DFT results

the MgBeSn₂P₄(102) surface (I-4, no. 82) was studied in r²SCAN+rVV10, where its E_surf equals 1.0 J/m2.

Within r2SCAN meta-GGA, the SrAl₂O₄(110) surface (P2₁/c, no. 14) is found to have an E_surf of 1.5 J/m2.

the TaNiP(210) surface (Pnma, no. 62) (nonmagnetic calculation) was studied in r2SCAN meta-GGA, where its E_surf equals 1.7 J/m2.

Within r2SCAN meta-GGA, the Nd₂Zr₂O₇(211) surface (Fd-3m, no. 227) is found to have an E_surf of 1.8 J/m2.